TiW4B6 (Cmmm), (001) surface, ending in W2B4 over TiW2B2 and, on the other side, ending in TiW2B2 over W2B4 / r2SCAN / average surface energy: 3.89 J m-2 / average isotropic surface stress (positive = tensile): 3.2 N/m
SrAg2InGe (Imm2), (103) surface, ending in In over Ge and, on the other side, ending in 2 Ag over Sr / r2SCAN / average surface energy: 0.71 J m-2 / average isotropic surface stress (positive = tensile): 0.1 N/m